Calculations on AlSCl [C2/m, no. 12] with rev-vdW-DF2 yield a lowest zone-center optical phonon frequency (negative if imaginary) of 71.50 cm⁻¹, a lattice thermal conductivity (κxx + κyy + κzz)/3 at 300 K of 3.055 W/m·K and a lattice thermal conductivity (κxx + κyy + κzz)/3 at 300 K with one isotope per element of 3.102 W/m·K.
With hybrid DFT (HSE06), we obtain for Ca2HgSi [Fm-3m, no. 225] (remark: without LO-TO splitting) a highest phonon wavenumber at q = 0 (without LO–TO splitting) of 186 cm⁻¹.
With DFT-PBEsol, we obtain for Al2NP [Pmn21] a transverse wave speed cT in a polycrystalline solid of 4.306 km/s and a Debye temperature derived from elastic moduli of 586.9 K.
Calculations on ScGaAl2N4 [Cmmm, no. 65] (uniaxially strained by -1.2% along [100]) with PBE0 yield a theoretical minimum vertical band gap of 4.336 eV.
Calculations on Ga4PAsSb2 [I-4, no. 82] with r2SCAN+D3(BJ) (remark: doubtful: it includes the strain energy of another functional's geometry) yield an enthalpy of formation of -0.32 eV/atom.
Calculations on Sr2RuAgN [P4/mmm, no. 123] with DFT (LDA) yield a V/N of 20.9 Å³/atom.
With hybrid DFT (HSE06), we obtain for InGa4As2Sb3 [Imm2, no. 44] ((001)-plane biaxial strain: +2%) a theoretical minimum vertical band gap of 0.355 eV, a strain energy of 6.328 meV/atom and a ⟨σ∥⟩ (tension positive) of 1.804 GPa.
Calculations on ordered ZrIn0.5Al0.5 [P4/mmm, no. 123] with DFT (LDA) yield an enthalpy of formation of -0.47 eV/atom.